compound & method & superconducting temperature by anisotropic Eliashberg theory [K] \\
\hline
1T-PtSe2 & anisotropic Eliashberg theory in PBEsol & 0.0 \\